{"compound": "TmBi2O4Br", "space_group": "P4/mmm", "method": "r2SCAN", "vibrational Helmholtz free energy at 50 K [meV atom⁻¹]": 47, "vibrational Helmholtz free energy at 100 K [meV atom⁻¹]": 43, "vibrational Helmholtz free energy at 200 K [meV atom⁻¹]": 27, "vibrational Helmholtz free energy at 298 K [meV atom⁻¹]": 2, "vibrational Helmholtz free energy at 600 K [meV atom⁻¹]": -115, "vibrational Helmholtz free energy at 1000 K [meV atom⁻¹]": -327}
{"compound": "Bi12SnO20", "space_group": "I23", "system": "holes", "method": "r²SCAN+SOC", "Seebeck coefficient at 600 K and a carrier concentration of 1e+18 cm⁻³ [μV/K]": 711, "Seebeck coefficient at 600 K and a carrier concentration of 1e+19 cm⁻³ [μV/K]": 513, "Seebeck coefficient at 600 K and a carrier concentration of 1e+20 cm⁻³ [μV/K]": 318, "Seebeck coefficient at 600 K and a carrier concentration of 1e+21 cm⁻³ [μV/K]": 142}